Calculated properties

* non-crystalline Ga-Zn oxide of metal composition Ga:Zn = 1:5, Zn atom (bonded to 4 O; 3.34 Å from the defect) at an O vacancy (charge 0; the missing O was bonded to 1 Ga and 3 Zn; nearest metals Ga at 1.5 Å, Zn at 1.6 Å, Zn at 2.7 Å, Zn at 2.8 Å and Zn at 3.1 Å): LAK on r2SCAN geometries (remark: such values missed their lab check; a learned potential made the glass) electric quadrupole interaction constant C_Q(⁶⁷Zn) -17.5 MHz
* amorphous In-Zn oxide (In:Zn = 1:5), Zn atom (bonded to 4 O; 3.39 Å from the defect) at an O vacancy (charge 0; the missing O was bonded to 1 In and 3 Zn; nearest metals In at 2.1 Å, Zn at 2.2 Å, Zn at 2.5 Å, Zn at 2.7 Å and Zn at 3.1 Å): LAK on r2SCAN geometries (remark: such values missed their lab check; a learned potential made the glass; it may ionize in a larger cell; the sign means little, as η is near 1) electric quadrupole interaction constant C_Q(⁶⁷Zn) 16.8 MHz
* non-crystalline In-Zn oxide of metal composition In:Zn = 1:2, Zn atom (bonded to 4 O; 3.21 Å from the defect) at an O vacancy (charge +2; the missing O was bonded to 3 Zn; nearest metals Zn at 2.1 Å, Zn at 2.2 Å, Zn at 2.8 Å, Zn at 2.8 Å and Zn at 3.2 Å): r2SCAN meta-GGA (remark: such values missed their lab check; a learned potential made the glass) electric quadrupole interaction constant C_Q(⁶⁷Zn) 25.4 MHz, EFG tensor asymmetry 0.84